Computed values

interstitial oxygen close to the interface of SiO2 with the (1-100) face of 4H-SiC, bonded to 1 C + 1 Si at q = +2 and to 3 Si at q = -2, 4H-SiC, 1.8 Å from interface 2 by TASK (remark: one site in one model; a metastable level in HSE06; includes a wider rearrangement of the stack; the same calculation in HSE06 missed its lab check) -> defect level (-1/-2) above EV of 4H-SiC 1.96 eV